Simulation summary

r2SCAN with HSE06's shift predicts that amorphous Hf65La19Ti16 oxide (remark: a learned potential made the glass) has a theoretical Tauc gap of 4.57 eV and a refractive index at 633 nm of 2.109. r2SCAN with HSE06's shift gives 50.4Ta2O5-49.6SiO2 glass (mol%) (remark: a learned potential made the glass) a theoretical Tauc gap of 4.96 eV and a refractive index at 633 nm of 1.880. r2SCAN with HSE06's shift predicts that 81ZrO2-19Al2O3 glass (mol%) (remark: a learned potential made the glass) has a theoretical Tauc gap of 5.26 eV and a refractive index at 633 nm of 2.048. r2SCAN with HSE06's shift gives Zr0.85Hf0.15O1.15N0.567 glass (remark: a learned potential made the glass) a theoretical Tauc gap of 3.31 eV and a refractive index at 633 nm of 2.460. r2SCAN with HSE06's shift gives 81.5SnO2·8.7In2O3·9.8ZnO glass (remark: a learned potential made the glass) a theoretical Tauc gap of 2.15 eV and a refractive index at 633 nm of 2.096. r2SCAN with HSE06's shift gives Si38Ge30Te32 glass (remark: a learned potential made the glass; this method failed a lab check: Tauc gap, between like materials) a theoretical Tauc gap of 0.664 eV. r2SCAN with HSE06's shift predicts that amorphous Sn78Hf14Zn8 oxide (remark: a learned potential made the glass) has a theoretical Tauc gap of 2.49 eV and a refractive index at 633 nm of 2.074. r2SCAN with HSE06's shift predicts that 34.3PbO-23.2SiO2-10.5La2O3-32TeO2 glass (mol%) (remark: a learned potential made the glass) has a theoretical Tauc gap of 3.79 eV and a refractive index at 633 nm of 2.027. r2SCAN with HSE06's shift predicts that amorphous Sb60Sn6Te29Se5 (remark: a learned potential made the glass; this method failed a lab check: Tauc gap, between like materials) has a theoretical Tauc gap of 0.247 eV. r2SCAN with HSE06's shift predicts that As43Si26Te31 glass (remark: a learned potential made the glass; this method failed a lab check: Tauc gap, between like materials) has a theoretical Tauc gap of 1.05 eV. r2SCAN with HSE06's shift predicts that amorphous Zr41Hf32Al27 oxide (remark: a learned potential made the glass) has a theoretical Tauc gap of 5.38 eV and a refractive index at 633 nm of 2.048. r2SCAN with HSE06's shift predicts that Si0.86Ca0.14O1.111N0.499 glass (remark: a learned potential made the glass) has a theoretical Tauc gap of 5.63 eV and a refractive index at 633 nm of 1.687. r2SCAN with HSE06's shift gives Si0.81B0.19O1.013N0.595 glass (remark: a learned potential made the glass) a theoretical Tauc gap of 5.43 eV and a refractive index at 633 nm of 1.655. r2SCAN with HSE06's shift gives amorphous Si65Y35 oxynitride with 65% N (remark: a learned potential made the glass) a theoretical Tauc gap of 4.21 eV and a refractive index at 633 nm of 2.047. r2SCAN with HSE06's shift predicts that As41Ge24Te27Se8 glass (remark: a learned potential made the glass; this method failed a lab check: Tauc gap, between like materials) has a theoretical Tauc gap of 0.705 eV. r2SCAN with HSE06's shift predicts that 64.3HfO2-19Lu2O3-16.7SiO2 glass (mol%) (remark: a learned potential made the glass) has a theoretical Tauc gap of 5.57 eV and a refractive index at 633 nm of 1.981. r2SCAN with HSE06's shift gives Sb20Ge10Te48Se22 glass (remark: a learned potential made the glass; this method failed a lab check: Tauc gap, between like materials) a theoretical Tauc gap of 0.841 eV. r2SCAN with HSE06's shift predicts that Sb45Ge19S36 glass (remark: a learned potential made the glass; this method failed a lab check: Tauc gap, between like materials) has a theoretical Tauc gap of 0.534 eV. r2SCAN with HSE06's shift predicts that As25Se44S24Te7 glass (remark: a learned potential made the glass; this method failed a lab check: Tauc gap, between like materials) has a theoretical Tauc gap of 1.50 eV. r2SCAN with HSE06's shift gives amorphous Ti52Al48 oxide (remark: a learned potential made the glass) a theoretical Tauc gap of 4.15 eV and a refractive index at 633 nm of 2.090. r2SCAN with HSE06's shift predicts that amorphous Nb44Ge39Ti17 oxide (remark: a learned potential made the glass) has a theoretical Tauc gap of 4.44 eV and a refractive index at 633 nm of 1.958. r2SCAN with HSE06's shift predicts that 52ZrO2-35HfO2-13Ta2O5 glass (mol%) (remark: a learned potential made the glass) has a theoretical Tauc gap of 5.03 eV and a refractive index at 633 nm of 2.164. r2SCAN with HSE06's shift gives amorphous Ge39As23Se31Te7 (remark: a learned potential made the glass; this method failed a lab check: Tauc gap, between like materials) a theoretical Tauc gap of 0.717 eV. r2SCAN with HSE06's shift predicts that 49.4ZrO2-23.5La2O3-18.5BaO-8.6GeO2 glass (mol%) (remark: a learned potential made the glass) has a theoretical Tauc gap of 5.27 eV and a refractive index at 633 nm of 2.017. r2SCAN with HSE06's shift predicts that 65.2HfO2-24.3SiO2-10.5Al2O3 glass (mol%) (remark: a learned potential made the glass) has a theoretical Tauc gap of 5.78 eV and a refractive index at 633 nm of 1.888. r2SCAN with HSE06's shift predicts that 70.5SiO2-25.9CaO-3.6K2O glass (mol%) (remark: a learned potential made the glass) has a theoretical Tauc gap of 6.42 eV and a refractive index at 633 nm of 1.553. r2SCAN with HSE06's shift predicts that amorphous Hf62Y23Ti15 oxide (remark: a learned potential made the glass) has a theoretical Tauc gap of 4.42 eV and a refractive index at 633 nm of 2.106. r2SCAN with HSE06's shift predicts that amorphous La38Ti30Hf17Nb15 oxide (remark: a learned potential made the glass) has a theoretical Tauc gap of 4.47 eV and a refractive index at 633 nm of 2.168. r2SCAN with HSE06's shift predicts that amorphous Si61Ba39 oxide (remark: a learned potential made the glass) has a theoretical Tauc gap of 6.11 eV and a refractive index at 633 nm of 1.637. r2SCAN with HSE06's shift predicts that amorphous Al39B32Si18K11 oxide (remark: a learned potential made the glass) has a theoretical Tauc gap of 6.62 eV and a refractive index at 633 nm of 1.521. r2SCAN with HSE06's shift gives amorphous Nb60Ta21Ti19 oxide (remark: a learned potential made the glass) a theoretical Tauc gap of 4.21 eV and a refractive index at 633 nm of 2.141. r2SCAN with HSE06's shift gives amorphous Ta80Y14Zr6 oxide (remark: a learned potential made the glass) a theoretical Tauc gap of 4.75 eV and a refractive index at 633 nm of 2.062.